DFT results

## In2GaAs2Sb (P-3m1)
PET-MAD-S 1.6 (machine-learned potential) results
bulk modulus B0: 62 GPa

## MgInGa4S8 (F-43m)
DFT-HSE06 results
bulk modulus B0: 77 GPa

## Ti2AgAl8 (P4/mmm)
DFT-PBEsol results
bulk modulus B0: 101 GPa

## ordered In1.5Al0.5O3 (P-6m2)
MACE-MPA-0 (machine-learned potential) results
bulk modulus B0: 163 GPa

## Ba2Ag2SeTeCl2 (P4mm)
PET-MAD-S 1.6+D3(BJ) (machine-learned potential) results
bulk modulus B0: 38 GPa

## CsSrIrH6 (F-43m)
DFT-PBEsol results
bulk modulus B0: 33 GPa

## Ti3Pt4 (I4/mmm)
DFT-PBEsol results
bulk modulus B0: 196 GPa

## K3H2F (P-3m1)
PET-MAD-S 1.6 (machine-learned potential) results
bulk modulus B0: 19 GPa

## ordered HfSi0.25Ge0.75 (Pm)
DFT-PBEsol results
bulk modulus B0: 145 GPa

## La5Te (P4/mmm)
PET-OMat-S (machine-learned potential) results
bulk modulus B0: 30 GPa

## InGa5P4As2 (P3m1)
DFT-PBEsol results
bulk modulus B0: 75 GPa

## Au4SnIn (Cmmm)
DFT-PBEsol results
bulk modulus B0: 113 GPa

## ordered Sn0.1Si0.3Ge0.6 (Cm)
PET-OMAD-S (machine-learned potential) results
bulk modulus B0: 67 GPa

## TaMoIr2 (Cmmm)
DFT-PBEsol results
bulk modulus B0: 321 GPa

## Zr2TiN (Immm)
DFT-PBEsol results
bulk modulus B0: 149 GPa

## tantalum arsenide (I41md)
PET-OMAD-S (machine-learned potential) results
bulk modulus B0: 179 GPa

## Ti2SiC (P4/mmm)
DFT (LDA) results
bulk modulus B0: 179 GPa

## NiAlGa (Amm2)
PET-OMat-S (machine-learned potential) results
bulk modulus B0: 105 GPa

## Ba2Sr2Bi2O (I4/mmm)
DFT-PBEsol results
bulk modulus B0: 38 GPa

## In2Ga2SbAs3 (P3m1)
DFT-PBEsol results
bulk modulus B0: 57 GPa

## TiWP2 (P-3m1)
MACE-MPA-0 (machine-learned potential) results
bulk modulus B0: 256 GPa

## SrMgCd2Zn2 (P-3m1)
DFT-PBEsol results
bulk modulus B0: 47 GPa

## NaZnCdGaO4 (I-4)
PBEsol+U results
bulk modulus B0: 97 GPa

## W2Pt (I4/mcm)
DFT-HSE06 results
bulk modulus B0: 303 GPa